First-principles data

1. orthorhombic MgCd2O3 [Cmc21]: r2SCAN crystallographic density D_x 5.64 g cm⁻³, signed distance to the hull of all other phases (positive above) 85 meV/atom, E_coh per atom 3.81 eV/atom